Simulation summary

amorphous In-Ga-Zn-O (In:Ga:Zn = 2:1:2), In atom (with a share of the trapped electrons; neighbours O at 2.15, 2.19, 2.20 and 2.57 Å; nearest metal In at 2.93 Å; 1.46 Å from the defect) at an O vacancy (charge 0; the missing O was bonded to 2 In and 1 Ga; nearest metals In at 1.5 Å, In at 2.0 Å, Ga at 2.1 Å, Ga at 3.2 Å and Zn at 3.4 Å) by DFT-r2SCAN (remark: not checked against measurements; a learned potential made the glass; with the core hole its sign may differ) => initial-state In 1s binding-energy shift (relative to its element's mean in the defect-free film) 0.29 eV, initial-state In 1s binding-energy shift (relative to the same atom without the defect) -0.03 eV
amorphous indium-zinc oxide (5:1 In:Zn), In atom (with a share of the trapped electrons; neighbours O at 2.11, 2.11, 2.14 and 2.18 Å; nearest metal Zn at 2.91 Å; 4.38 Å from the defect) at interstitial H (charge -1; as a hydroxyl; nearest metals Zn at 2.5 Å, Zn at 2.7 Å, In at 2.8 Å, In at 2.8 Å and In at 2.9 Å) by DFT-r2SCAN (remark: not checked against measurements; a learned potential made the glass; it may ionize in a larger cell; metals trap two of the electrons, and in HSE06 such forms are almost never as stable as charge +1; without the cell's charged background, about 0.2 eV higher per unit of positive charge; with the core hole its sign may differ) => initial-state In 1s binding-energy shift (relative to its element's mean in the defect-free film) 0.03 eV, initial-state In 1s binding-energy shift (relative to the same atom without the defect) 0.07 eV
amorphous In-Ga-Zn-O (In:Ga:Zn = 5:1:3), In atom (bonded to 6 O; 3.91 Å from the defect) at an O vacancy holding one H (charge -1; as H on metal; the missing O was bonded to 2 In and 2 Zn; nearest metals In at 1.7 Å, In at 2.0 Å, Zn at 2.3 Å, Zn at 2.9 Å and Ga at 3.6 Å) by DFT-r2SCAN (remark: not checked against measurements; a learned potential made the glass; it may ionize in a larger cell; metals trap two of the electrons, and in HSE06 such forms are almost never as stable as charge +1; without the cell's charged background, about 0.2 eV higher per unit of positive charge; with the core hole its sign may differ) => initial-state In 1s binding-energy shift (relative to its element's mean in the defect-free film) -0.33 eV, initial-state In 1s binding-energy shift (relative to the same atom without the defect) -0.01 eV
amorphous In-Ga oxide (In:Ga = 1:5), In atom (bonded to 5 O; 3.12 Å from the defect) at interstitial H (charge -1; as a hydroxyl; nearest metals Ga at 2.6 Å, Ga at 2.7 Å, Ga at 2.8 Å, Ga at 2.9 Å and Ga at 3.0 Å) by DFT-r2SCAN (remark: not checked against measurements; a learned potential made the glass; metals trap two of the electrons, and in HSE06 such forms are almost never as stable as charge +1; includes a lasting rearrangement of the glass; without the cell's charged background, about 0.2 eV higher per unit of positive charge; with the core hole its sign may differ) => initial-state In 1s binding-energy shift (relative to its element's mean in the defect-free film) 0.23 eV, initial-state In 1s binding-energy shift (relative to the same atom without the defect) -0.13 eV